Calculated properties

GaZn2LaGe (Imm2, no. 44), (010) surface plane, 8.6 Å film by DFT-r2SCAN → work function Φ 3.93 eV
ScSmSi (I4/mmm, no. 139), (100) surface plane, 4.2 Å film by DFT-PBEsol → work function Φ 2.80 eV
PtRh4Ti5 (P4/mmm, no. 123), (101) surface plane, 11.4 Å film by r²SCAN+D3(BJ) → work function Φ 3.98 eV
MnCrV2 (Fm-3m, no. 225), (110) surface plane, 6.1 Å film by HISS → work function Φ 4.93 eV
Ni2PtCo3Fe4 (Amm2, no. 38), (010) surface plane, 3.6 Å film by DFT-PBEsol → work function Φ 4.84 eV
Mn4WNb5 (P4/mmm, no. 123), (110) surface plane, 8.7 Å film by DFT-HSE06 → work function Φ 4.48 eV
Pt2AgZn2 (P4/mbm), (100) surface, 3.7 Å film by DFT-PBEsol → work function Φ 4.96 eV
L12 Ir3Ti (Pm-3m, no. 221), (311) surface plane, 3.5 Å film by DFT-r2SCAN → work function Φ 4.63 eV
Ga2Ru2Sc (P4/mbm, no. 127), (100) surface plane, 3.5 Å film by DFT-PBEsol → work function Φ 4.29 eV
AlNiPdHf (P-6m2, no. 187), (11-20) surface plane, 4.1 Å film by DFT-r2SCAN → work function Φ 4.41 eV
Au3Sc (Pmmn, no. 59), (001) surface plane, 14.9 Å film by DFT (LDA) → work function Φ 4.81 eV
Ag2YLa (Fm-3m, no. 225), (110) surface plane, 5.2 Å film by DFT-PBEsol → work function Φ 2.98 eV
V7Co6 (R-3m), (10-11) surface, 11.9 Å film by DFT-PBEsol → work function Φ 4.44 eV
ZrCaP (P4/nmm, no. 129), (100) surface plane, 10.3 Å film by r²SCAN+SOC → work function Φ 3.45 eV
CrIr3 (Pmmn), (001) surface, 9.3 Å film by DFT-r2SCAN → work function Φ 5.24 eV
ReTaSi (P-62m, no. 189), (10-10) surface plane, 5.9 Å film by DFT-HSE06 → work function Φ 4.62 eV
AlPt6Y2, (001)-oriented film, about 12 Å thick (on the ordered crystal's own axes), with Pd for the outermost Pt by DFT-r2SCAN → work function Φ 4.23 eV
Al6Zn2Ni (P-62m, no. 189), (10-10) surface plane, 6.0 Å film by DFT-r2SCAN → work function Φ 4.52 eV
NiPt2 (I4/mmm, no. 139), (001) surface plane, 5.5 Å film by rVV10 → work function Φ 5.72 eV
ZnMg3Ca (P21/m, no. 11), (010) surface plane, 4.3 Å film by HISS → work function Φ 3.14 eV
Sc2Y3 (C2/c, no. 15), (001) surface plane, 12.4 Å film by HISS → work function Φ 3.09 eV
Ba2PtGa (R3m), (11-20) surface, 9.0 Å film by DFT-PBEsol → work function Φ 2.67 eV
AlPdLu (P-62m, no. 189), (10-10) surface plane, 18.6 Å film by DFT-r2SCAN → work function Φ 3.37 eV
Y2N (R-3m, no. 166), (10-11) surface plane, 8.9 Å film by MS0 → work function Φ 3.11 eV